Simulation summary

| compound | symmetry | functional | result |
|---|---|---|---|
| orthorhombic Sr$_{2}$ZnSnS$_{5}$ | No. 36 | r2SCAN meta-GGA | energy above hull 44 meV/atom; cohesive energy 4.02 eV/atom; density 4.11 g/cm³; formation energy with spin-orbit coupling -1.452 eV/atom |
| trigonal Ba$_{3}$SrTa$_{2}$O$_{9}$ | No. 164 | r2SCAN + SOC | r2SCAN gap with the coupling 3.88 eV |
| Ag2TeSe3 | Immm | r2SCAN meta-GGA | band centre from the Fermi level (filled shells, Se 4p) -3.19 eV |
| hexagonal YScPt$_{4}$Al$_{2}$ | No. 187 | r2SCAN meta-GGA | nearest neighbours (Pt–Al) 2.58 Å; nearest neighbours (Sc–Pt) 2.84 Å; nearest neighbours (Y–Pt) 2.93 Å |